Simulation summary

Ca3Nb2O8 (C2/m) was studied in GGA-PBEsol, where its mean electron mass equals 1.69 m_e.
CsKNa2Te2 (P4mm) was studied in GGA-PBEsol, where its mean electron mass equals 0.23 m_e.
Sr2SiO4 (I4/mmm) was studied in GGA-PBEsol, where its mean electron mass equals 0.53 m_e.
Within r²SCAN, LiAlS2 (I-42d) is found to have a mean electron mass of 0.43 m_e.
Within GGA-PBEsol, Cs2AuBr (Cmcm) is found to have a mean electron mass of 0.71 m_e.
ZnTiIrGa (F-43m) was studied in GGA-PBEsol, where its mean electron mass equals 1.64 m_e.
Within HISS, Sr2Ca2Mg2AsP3 (Cm) is found to have a mean electron mass of 0.35 m_e.
Na5Li3O4 (P-43m) was studied in PBEsol+D3(BJ), where its mean electron mass equals 0.41 m_e.